Calculated properties

crystal & symmetry & theory & remark & energy of mixing ΔE$_{mix}$ (reference states: Hf$_2$ZrSSe$_5$ and Hf$_2$ZrSTe$_5$, both in space group Cm) [meV per atom] \\
\hline
monoclinic Hf$_2$ZrSTe$_3$Se$_2$ & Cm, No. 8 & optB88-vdW & doubtful: it includes the strain energy of another functional's geometry & 4.692 \\
monoclinic Hf$_2$ZrSTeSe$_4$ & Cm, No. 8 & PET-OMat-S (machine-learned potential) & doubtful: it includes the strain energy of another functional's geometry & -2.064 \\